Computed values

ordered Ga₀.₅Al₀.₅As in Cm (under uniaxial strain of +0.8% in the [100] direction) was studied in DFT-PBEsol, where its longest Al–neighbour distance in the first coordination sphere equals 2.470 angstrom and its mean strain normal to the load axis equals -0.173 %.

NiAgIn4 in I422 (-0.5% biaxial strain in the (001) plane) was studied in SevenNet-0 (machine-learned potential), where its average volume per atom equals 21.2 Å³ per atom.